Calculated properties

P-43m Cu3NbS4(100) on Pbcn Rh2O3(100) by r²SCAN+rVV10 with HSE06 band edges → Ev(Cu3NbS4) - Ev(Rh2O3) -0.533 eV, Ec(Cu3NbS4) - Ec(Rh2O3) -0.517 eV
tetragonal MnGa(001)/cubic ZnSe(100) by r²SCAN+rVV10 → shortest distance across the interface 2.46 Å